First-principles data

P substituting for Ir at the metastable form of the coincidence interface of IrAl(110) with O-terminated α-quartz SiO2(0001) (areal solute density 1/1.27 nm⁻², commensurate 10:6 surface cells, θ = 0°, ε(SiO$_2$) = 1.4%, -0.6%) was studied in r2SCAN (remark: not checked against measurements; an idealized interface, with no sites tried inside the SiO2; the partner has distorted; the clean interface may be only metastable; the host has moments that may be an artifact; the conductor would break within itself first; the fracture surfaces are metastable; the bare oxygen-rich face may have a lower form), where its fracture-surface segregation energy of a substitutional solute relative to bulk IrAl, solute on the IrAl side (negative if bound) equals -5.36 eV.